{"formula": "TaNb2CN2", "sg": "Immm", "case": "Hf substituting for Nb, 10% Hf", "xc": "RPBE", "density of states within about 0.4 eV of the Fermi energy [states/eV per atom]": 0.395}
{"formula": "fluorite-type CoSi₂", "sg": "Fm3̄m, #225", "case": "point defect Pd_{Co}, 25% Pd", "xc": "AM05", "density of states within about 0.4 eV of the Fermi energy [states/eV per atom]": 0.306}
{"formula": "Si₇Ge", "sg": "R3, #146", "case": "point defect Sb_{Ge}, 1 in 4", "xc": "DFT-LDA", "density of states within about 0.4 eV of the Fermi energy [states/eV per atom]": 0.180}
{"formula": "W₃NbSe₈", "sg": "Pmm2, #25", "case": "point defect Bi_{W} (site 3 of 3), 1 in 6", "xc": "PBE+D3(BJ)", "density of states within about 0.4 eV of the Fermi energy [states/eV per atom]": 0.447}
{"formula": "TiZrSi₄", "sg": "Amm2, #38", "case": "neutral point defect Vac_{Si} (site 2 of 4), 30-atom cell", "xc": "r²SCAN+SOC", "density of states within about 0.4 eV of the Fermi energy [states/eV per atom]": 0.274}
{"formula": "Ti2Nb2CN3", "sg": "I4/mmm", "xc": "r2SCAN meta-GGA", "density of states within about 0.4 eV of the Fermi energy [states/eV per atom]": 0.394}
{"formula": "Nb₂S₂SeTe", "sg": "P3m1, #156", "case": "neutral point defect Vac_{Se}, 24-atom cell", "xc": "PBE+D3(BJ)", "remark": "doubtful", "density of states within about 0.4 eV of the Fermi energy [states/eV per atom]": 0.625}
{"formula": "AuLi₃", "sg": "Fm3̄m, #225", "case": "point defect Mg_{Li} (next to 8 Li), 1 in 24", "xc": "DFT (PBE)", "density of states within about 0.4 eV of the Fermi energy [states/eV per atom]": 0.343}
{"formula": "Ni₃Co₃FeMn", "sg": "P4mm, #99", "case": "point defect Ir_{Co} (next to 4 Co, 4 Mn and 4 Ni), 8.33% Ir", "xc": "DFT (PBEsol)", "density of states within about 0.4 eV of the Fermi energy [states/eV per atom]": 1.176, "DOS spin polarization near EF [%]": -3.57, "net μ_spin per cell [μB]": 41.47, "maximum local spin moment [μB]": 2.642}
{"formula": "Al₇Cu", "sg": "C2/m, #12", "case": "neutral point defect Vac_{Cu}, 32-atom cell", "xc": "DFT-LDA", "density of states within about 0.4 eV of the Fermi energy [states/eV per atom]": 0.376}
{"formula": "SnSi2Ge3", "sg": "P3m1", "case": "In substituting for Sn, 1 in 4", "xc": "DFT-LDA", "density of states within about 0.4 eV of the Fermi energy [states/eV per atom]": 0.104}
{"formula": "CuSb2AlTe5", "sg": "P3m1", "case": "neutral Sb vacancy (site 1 of 2), 36-atom cell", "xc": "DFT-LDA", "remark": "doubtful: the average over energy may be far from the value at the Fermi level itself, and can even change the other way", "density of states within about 0.4 eV of the Fermi energy [states/eV per atom]": 0.376}
{"formula": "PbSn₂Si", "sg": "P2₁/m, #11", "case": "point defect As_{Pb}, 1 in 8", "xc": "r2SCAN meta-GGA", "density of states within about 0.4 eV of the Fermi energy [states/eV per atom]": 0.139}
{"formula": "TiZrN₂", "sg": "R3̄m, #166", "case": "neutral point defect Vac_{Zr}, 32-atom cell", "xc": "r2SCAN meta-GGA", "density of states within about 0.4 eV of the Fermi energy [states/eV per atom]": 0.322}
{"formula": "CrMo₃N₄", "sg": "P3̄m1, #164", "case": "neutral point defect Oᵢ, 32-atom cell", "xc": "DFT (PBE)", "density of states within about 0.4 eV of the Fermi energy [states/eV per atom]": 0.454, "DOS spin polarization near EF [%]": 2.76, "net μ_spin per cell [μB]": 0.173, "maximum local spin moment [μB]": 1.626}
{"formula": "Al₂InBSb₄", "sg": "R3m, #160", "case": "point defect Si_{B}, 1 in 4", "xc": "r2SCAN meta-GGA", "density of states within about 0.4 eV of the Fermi energy [states/eV per atom]": 0.093}
{"formula": "Y₄Ge₃", "sg": "I4̄3d, #220", "xc": "DFT-LDA", "density of states within about 0.4 eV of the Fermi energy [states/eV per atom]": 0.416}
{"formula": "NbSi2C3", "sg": "P3m1", "case": "neutral Si vacancy (site 2 of 2), 24-atom cell", "xc": "DFT (PBE)", "density of states within about 0.4 eV of the Fermi energy [states/eV per atom]": 0.273}
{"formula": "HfZr4C2N3", "sg": "Cm", "case": "B substituting for C (next to 2 Hf and 4 Zr), 1 in 6", "xc": "r2SCAN meta-GGA", "density of states within about 0.4 eV of the Fermi energy [states/eV per atom]": 0.236}
{"formula": "Nb₃Zr₂SiCN₃", "sg": "Cm, #8", "case": "neutral point defect Vac_{Nb} (5-fold site), 30-atom cell", "xc": "r2SCAN meta-GGA", "density of states within about 0.4 eV of the Fermi energy [states/eV per atom]": 0.330}
{"formula": "MnCoPt3Ni3", "sg": "P4mm", "xc": "AM05", "density of states within about 0.4 eV of the Fermi energy [states/eV per atom]": 1.228, "DOS spin polarization near EF [%]": -36.23, "maximum local spin moment [μB]": 3.255}
{"formula": "Al₃Ni₂Co", "sg": "P3̄m1, #164", "case": "neutral point defect Vac_{Ni}, 36-atom cell", "xc": "r2SCAN meta-GGA", "density of states within about 0.4 eV of the Fermi energy [states/eV per atom]": 0.539}
{"formula": "Ni₂YSi₂", "sg": "I4/mmm, #139", "xc": "DFT (PBE)", "density of states within about 0.4 eV of the Fermi energy [states/eV per atom]": 0.609}
{"formula": "ScTa2NbRe2", "sg": "Cm", "xc": "r2SCAN meta-GGA", "density of states within about 0.4 eV of the Fermi energy [states/eV per atom]": 0.443, "ΔE_mix vs. Cm ScNb₃Re₂ and Cm ScTa₃Re₂ [meV atom⁻¹]": 9.704}
{"formula": "Sn₄S₅TeSe₂", "sg": "Cm, #8", "case": "point defect Sb_{S} (site 4 of 4), 1 in 10", "xc": "DFT-LDA", "density of states within about 0.4 eV of the Fermi energy [states/eV per atom]": 0.216}
{"formula": "BaAl2", "sg": "Fd-3m", "case": "neutral C interstitial, 24-atom cell", "xc": "r²SCAN+D3(BJ)", "density of states within about 0.4 eV of the Fermi energy [states/eV per atom]": 0.403}
{"formula": "MgCu2-type Pt₂Sr", "case": "point defect Ba_{Sr}, 1 in 8", "xc": "revTPSS", "density of states within about 0.4 eV of the Fermi energy [states/eV per atom]": 0.553}
{"formula": "Pd", "sg": "Fm3̄m, #225", "xc": "PBE+SOC", "remark": "doubtful", "density of states within about 0.4 eV of the Fermi energy [states/eV per atom]": 1.588}
{"formula": "NiSi2", "sg": "Fm-3m", "case": "Au substituting for Ni, 1 in 8", "xc": "DFT (PBEsol)", "density of states within about 0.4 eV of the Fermi energy [states/eV per atom]": 0.320}
{"formula": "TiPtS4", "sg": "P-3m1", "xc": "GFN1-xTB (tight binding)", "remark": "doubtful: it relaxed to a cell whose proportions differ from the given one's by over 8%", "density of states within about 0.4 eV of the Fermi energy [states/eV per atom]": 0.603}
{"formula": "MoWNb₂Se₈", "sg": "Pmm2, #25", "case": "neutral point defect Vac_{Se} (next to 2 Mo and 1 Nb), 24-atom cell", "xc": "GFN1-xTB (tight binding)", "density of states within about 0.4 eV of the Fermi energy [states/eV per atom]": 0.509}
{"formula": "WB", "sg": "C2/c", "xc": "DFT (PBE)", "density of states within about 0.4 eV of the Fermi energy [states/eV per atom]": 0.312}